| Compound | Space group | Case | Functional | Remark | Result |
|---|---|---|---|---|---|
| NbW₂Mo₉ | Immm, orthorhombic | (010)-plane biaxial strain: -1.5% | r2SCAN | - | minimum optical phonon frequency ω_min at the Γ point (imaginary modes negative) 138.5 1/cm |
| CdZn2S2Te | P3m1 | - | PBEsol | doubtful: the gap is so narrow that the bands may be inverted | conduction-band effective mass 0.09 m₀ |